Computed values

cubic RhAl (Pm-3m, no. 221), point defect Na_Rh, chemical potentials bounded by the elemental phases or spontaneous vacancy formation, competing compounds not considered / RPBE on r2SCAN geometries (remark: not checked against measurements) / Na impurity formation energy in the Rh-rich limit, referenced to bulk Na 3.52 eV / Na impurity formation energy in the Al-rich limit, referenced to bulk Na 1.93 eV
A-La2O3, point defect Sn_La, total magnetization (μB): 0 for q = +1, 1 for q = 0, metastable minimum for q = +1 / HSE06 + one-dimensional multiphonon theory (remark: one charge is never the lowest (negative U); the host also self-traps holes; such values missed their lab check badly, and real capture can be far faster) / hole capture cross section by direct multiphonon emission at 300 K for the defect in charge state 0 8.5e-21 cm² / hole capture cross section by direct multiphonon emission at 150 K for the defect in charge state 0 4e-22 cm² / hole capture cross section by direct multiphonon emission at 450 K for the defect in charge state 0 1.3e-19 cm² / hole capture coefficient Cp at 300 K by direct multiphonon capture, initial charge state 0 6.6e-14 cm³/s / Ea of the hole-capture cross-section σp(T) around 300 K (initial charge state q = 0) 0.16 eV
diffusion of the O vacancy along the Σ5 (310)[001] symmetric tilt grain boundary in rock-salt MgO, charge 0 / HSE06 (remark: the same calculation in r2SCAN missed its lab check; not relaxed in its magnetic state) / ΔE_seg (reference: same defect in bulk MgO, negative = segregation favored) -0.60 eV
ZrSi2 (Cmcm), Y migration by the vacancy mechanism, on Zr's site, paired with a vacancy of Zr, axes c < a < b / PBEsol on r2SCAN geometries (remark: the same calculation in r2SCAN missed its lab check) / extrinsic diffusion activation energy (fixed vacancy concentration) 5.26 eV
B on Si's site near the interface of pseudomorphic Si0.75Ge0.25 on Si(001), 2.1 Å into the Si0.75Ge0.25 from interface 1, at a site bonded to 4 Si, Fermi level at the VBM of Si0.75Ge0.25, against α-rhombohedral B and Si / HISS (remark: one site in one model; not checked against measurements) / E^f (q = -1) 1.37 eV
Cu diffusion along the (20-21)[1-210] symmetric tilt grain boundary in hcp Ru / PBEsol (remark: the same calculation in r2SCAN missed its lab check) / Cu–V pair migration energy along [1-210] (Ru sites) 1.34 eV / Cu–V pair migration energy along [10-1-4] (Ru sites) 2.73 eV
alpha-Al2O3 (R-3c), Zn on Al's site next to Zn on Al's site, charge +1, spin 3/2, about C1 symmetry, nucleus: Zn with 6 O at 1.92 to 2.14 Å, part of the defect, 2.05 Å from the atom with the most spin / r2SCAN on HSE06 geometries (remark: the ground state is unsure; the isotropic part lacks core polarization) / isotropic hyperfine coupling constant of ⁶⁷Zn -27.3 MHz / axial component (A∥ − A_iso)/2 of the ⁶⁷Zn hyperfine tensor 2.30 MHz
diamond cubic Si (Fd-3m, no. 227), nearest-neighbor Zn_Si–Na_i pair, charge 0, spin 1/2, about Cs symmetry, nucleus: Si with 4 Si at 2.35 to 2.36 Å, 3.75 Å from the atom with the most spin, mean of 2 alike / r2SCAN on HSE06 geometries (remark: probably depends on the cell's size; the isotropic part lacks core polarization) / A_iso(²⁹Si) -16.5 MHz / anisotropic ²⁹Si hyperfine constant b (A∥ = a + 2b) -4.80 MHz
amorphous Si3N4 with 4.3 F and 4.3 NH per nm², surface N atom (bonded to H and 2 Si, and to Al of the adsorbate; 0.8 Å below the adsorbate-free surface's top heavy atom) beside intact adsorbed AlCl3, coverage 0.86 per nm² / PBEsol ΔSCF on r2SCAN+rVV10 geometries (remark: its lab check passed, but had no case like this; one small patch, and a learned potential made the glass; the surface is metastable, as it has a lower form) / N 1s binding energy (referenced to the vacuum level of the adsorbate-free surface, calibrated to one measured line) 403.97 eV / EB(N 1s) − EB(substrate N 1s) 1.03 eV
Cl_O defect in a-Ga-Zn-O (Ga/Zn = 2/1), O site, d(O–Ga) = 1.85, 2.03 Å and d(O–Zn) = 2.12, 2.15 Å in the pristine structure / HSE06 (remark: a learned potential made the glass; not checked against measurements; one site in one model) / Fermi level, counted upwards from the conduction band minimum, at which the ion takes two electrons and parts into a neutral O vacancy and a distant ion (charge +1) 0.37 eV
one He atom on free-standing graphene with a divacancy rebuilt as three pentagons and three heptagons, at the transition state for permeation / r2SCAN+rVV10 / host-sheet strain energy E_strain 0.53 eV / net spin moment 0.00 Bohr magnetons
cubic Mo (Im-3m, no. 229), substitutional Ti-P pair (both on Mo sites), 108-site cell, d_pair = 4.46 Å, site-to-site distance 4.46 Å, 2 host neighbors in common / RPBE on rescaled r2SCAN geometries (remark: the same calculation in r2SCAN missed its lab check on indium's pairs in Cu and Ag) / binding energy of the complex (positive if association is favoured) -0.021 eV